[r²SCAN] La₂CuAu₃ (Pmm2): resistivity times mean free path along worst axis = 17.7 ×10⁻¹⁶ Ω m²
[r2SCAN+rVV10] Ba₃LaSe₄ (Cmmm): resistivity times mean free path along worst axis = 40.6 ×10⁻¹⁶ Ω m²
[r²SCAN] BaRh₂Si₂ (Fddd): resistivity times mean free path along worst axis = 40.1 ×10⁻¹⁶ Ω m²
[r²SCAN] Sc₈Se (P-62m): resistivity times mean free path along worst axis = 41.9 ×10⁻¹⁶ Ω m²
[r²SCAN] CaAu₃In₃ (Pmmn): resistivity times mean free path along worst axis = 24.2 ×10⁻¹⁶ Ω m²
[r²SCAN] SrAu₃In₆ (P2₁/m): resistivity times mean free path along worst axis = 30.5 ×10⁻¹⁶ Ω m²
[r²SCAN] HfPdGe (P21/m): resistivity times mean free path along worst axis = 80.7 ×10⁻¹⁶ Ω m²
[r²SCAN] ZrPdGe (Pnma): resistivity times mean free path along worst axis = 239 ×10⁻¹⁶ Ω m²
[r²SCAN] YRhAl (Pnma): resistivity times mean free path along worst axis = 50.4 ×10⁻¹⁶ Ω m²
[r²SCAN] YCu8In3 (R3m): resistivity times mean free path along worst axis = 28.1 ×10⁻¹⁶ Ω m²
[r²SCAN] Sc₂Co₃Al (R-3m): resistivity times mean free path along worst axis = 24.5 ×10⁻¹⁶ Ω m²
[r²SCAN] Zr₃Mn (P4/mmm): resistivity times mean free path along worst axis = 25.7 ×10⁻¹⁶ Ω m²
[r²SCAN] LaZnGa₂ (Cmcm): resistivity times mean free path along worst axis = 24.5 ×10⁻¹⁶ Ω m²
[r²SCAN] ScRh₄Si₂ (Pnma): resistivity times mean free path along worst axis = 46.3 ×10⁻¹⁶ Ω m²
[r²SCAN] VGe₂ (I4/mmm): resistivity times mean free path along worst axis = 16.2 ×10⁻¹⁶ Ω m²
[r²SCAN] YbIrGe (Pnma): resistivity times mean free path along worst axis = 38.1 ×10⁻¹⁶ Ω m²